PBEsol+SOC gives B1 aluminum arsenide (remark: doubtful: it includes the strain energy of another functional's geometry) an energy relative to zinc blende of 199.8 meV per atom.